{"formula": "L12 GeMn₃", "xc": "r²SCAN", "energy gain of the most stable spin configuration, collinear or otherwise, over ferromagnetic alignment [meV per magnetic atom]": 239}
{"formula": "Ga₄TcTe₈Zn", "sg": "P4̄", "xc": "r2SCAN+rVV10", "energy gain of the most stable spin configuration, collinear or otherwise, over ferromagnetic alignment [meV per magnetic atom]": 75}
{"formula": "Co₃Fe₃O₈", "sg": "C2/m", "xc": "r²SCAN", "energy gain of the most stable spin configuration, collinear or otherwise, over ferromagnetic alignment [meV per magnetic atom]": 251}
{"formula": "Cr₃FeS₆", "sg": "P1̄", "xc": "r²SCAN", "energy gain of the most stable spin configuration, collinear or otherwise, over ferromagnetic alignment [meV per magnetic atom]": 109}